Computed values

| crystal | symmetry | functional | result |
|---|---|---|---|
| Zn2Al2Ge | I4/mmm | vdW-DF-cx | magnetization M 0.00 μB/atom |
| Nb6V3O11 | P-3m1 | r²SCAN+U | formation energy per atom -2.44 eV/atom |